* stannite Cu2HgSiTe4 (space group I-42m), Nb substituting for Cu, 1 in 8: PBEsol+DMFT largest paramagnetic-state d-shell local moment at long times 0.972 μ_B, highest instantaneous on-site magnetic moment of the d electrons 1.826 μ_B
* potassium cuprate(III) (space group No. 63), (100) face, d_slab = 6.7 Å: PET-MAD-S 1.6 (machine-learned potential) specific surface energy 0.3 J/m^2
* Pd2Se3 (space group No. 63), sheet, number of layers: 2: GW (G₀W₀@r²SCAN) calculated minimum direct energy gap 1.168 eV
* Te2As2S (space group R-3m), sheet, 3 layers: vdW-DF-cx IP 4.9 eV
* Pu (space group Fddd), (100) surface, 9.6 Å film: SevenNet-l3i5 (machine-learned potential) specific surface energy 1.2 J/m^2
* Sc4InAlN6 (space group P3m1), Cd substituting for In, 1 in 4: HSE (remark: doubtful: it includes the strain energy of another functional's geometry) substitution energy 2.3 eV
* TaMo8 (space group I4/mmm): PET-MAD-S 1.6 (machine-learned potential) V/N 16 A^3/atom
* ordered In0.75Ga0.25P0.75As0.25 (space group No. 38), point defect Ti_Ga, on 1 of 4 sublattice sites: GGA-PBEsol (remark: doubtful: the moment doesn't fit the electron count, so bands are partly filled on this k-mesh) calculated max. energy gap near EF 0.671 eV, calculated gap between the highest occupied and lowest unoccupied levels 0.000 eV
* Ti8C3P2N3 (space group No. 164): HSE D(E) averaged from about 0.4 eV below to about 0.4 eV above EF 0.240 states/eV per atom
* Cd12Hg4PS15 (space group Imm2): HSE calculated max. energy gap near EF 1.032 eV, calculated gap between the highest occupied and lowest unoccupied levels 0.000 eV
* Sn3S4Se2 (space group No. 156), point defect Sb_Se (site 1 of 2), 12.5% Sb doping: r²SCAN+D3(BJ) a-axis length 3.713 Å, cell length c 18.40 Å, mean dopant–neighbour distance over the 3 closest atoms 2.898 Å, relative change in volume per atom 1.346 %
* hexagonal YGaO3 (space group No. 185): SCAN+rVV10 (remark: doubtful: it includes the strain energy of another functional's geometry) heat of formation -3.1 eV/atom
* Y2Au2Si3 (space group No. 11), point defect V_Si⁰ (3-fold site), periodic cell with 28 atoms: GGA-PBEsol D(E) averaged from about 0.4 eV below to about 0.4 eV above EF 0.321 states/eV per atom
* Au7AgGa2Sb2 (space group No. 139), point defect V_Au⁰ (10-fold site), periodic cell with 24 atoms: r²SCAN average outward movement of the atoms coordinating the defect site -0.023 Å, largest displacement of a host atom 0.087 Å
* Ga2AlN2As (space group No. 156), point defect Cd_Al (3-fold site), on 1 of 6 sublattice sites: r²SCAN+D4 substitution energy 0.7 eV
* InSnSb (11-20) (space group No. 186), d_slab = 8.5 Å: SOGGA calculated energy gap 0.0 eV
* elemental silicon (001) (space group No. 12), H-passivated thin film, t = 12.5 Å: GGA-PBEsol IP 4.4 eV
* Cu4Zn4Al (100) (space group No. 139), d_slab = 7.8 Å: PBEsol+D3(BJ) calculated energy gap 0.0 eV
* CsInVCl6 (11-20) (space group No. 149), d_slab = 9.8 Å: PBEsol+SOC (remark: not the ground state; doubtful: the cells may differ in a second way, such as a distortion that only some of them made, so their differences needn't come from the stated change) total magnetic moment per atom 0.3 μB/atom
* B2 PdCu (space group No. 221), point defect Hf_Cu, 12.5% Hf doping: GGA-PBEsol D(E) averaged from about 0.4 eV below to about 0.4 eV above EF 0.311 states/eV per atom
* hafnium trisulphide (space group No. 11), point defect Pd_Hf, on 1 of 8 sublattice sites: r²SCAN+D3(BJ) a-axis length 5.071 Å, unit-cell parameter b 3.612 Å, cell length c 9.027 Å, mean dopant–neighbour distance over the 8 closest atoms 2.693 Å, relative change in volume per atom 0.677 %
* MgYAg6 (space group No. 12), point defect V_Ag⁰ (next to 8 Ag, 1 Mg and 3 Y), 32-atom supercell, referenced to the pure elements: HSE (remark: doubtful: it includes the strain energy of another functional's geometry) formation enthalpy 0.8 eV
* CoPd3Se6 (space group R-3): GGA-PBEsol B0 70 GPa
* PtTeSeS3 (space group No. 1): rVV10 ρ 5.944 g/cm^3, mean nearest-neighbor separation 2.529 Å, mean separation ⟨d⟩ between selenium and its 2 closest neighbors 2.720 Å, mean separation ⟨d⟩ between sulfur and its 2 closest neighbors 2.512 Å
* ordered In0.5Ga0.25Al0.25P (space group No. 6), point defect V_In⁰ (site 2 of 4), periodic cell with 32 atoms: r²SCAN+D4 calculated max. energy gap near EF 1.431 eV, calculated gap between the highest occupied and lowest unoccupied levels 0.000 eV; vs measured: undoped In0.5Ga0.25Al0.25P (alloy, F-43m): band gap = 2.25 eV (disordered alloy, at direct-indirect crossover composition)
* Nb2B3 (space group No. 63), point defect Zr_Nb (7-fold site), 25% Zr doping: r²SCAN D(E) averaged from about 0.4 eV below to about 0.4 eV above EF 0.257 states/eV per atom
* Ta3WS7Se (space group No. 8), point defect Br_S (site 2 of 7), on 1 of 21 sublattice sites: HSE12s+SOC D(E) averaged from about 0.4 eV below to about 0.4 eV above EF 0.393 states/eV per atom
* HfFeGe (space group No. 129): DFT-LDA (remark: doubtful: the average over energy may be far from the value at the Fermi level itself, and can even change the other way) D(E) averaged from about 0.4 eV below to about 0.4 eV above EF 0.690 states/eV per atom
* CsVCl6 (space group No. 216), point defect Sn_V, on 1 of 4 sublattice sites: r²SCAN substitution energy 2.1 eV
* FePt5 (101) (space group No. 123), d_slab = 8.0 Å: GGA-PBEsol total magnetic moment per atom 0.6 μB/atom
* rock-salt indium(III) phosphide: r²SCAN+SOC D(E) averaged from about 0.4 eV below to about 0.4 eV above EF 0.468 states/eV per atom
* SrPtNiGa2 (space group No. 129), point defect V_Ni⁰, 30-atom supercell, referenced to the pure elements: MS1 (remark: doubtful: it includes the strain energy of another functional's geometry) formation enthalpy 0.5 eV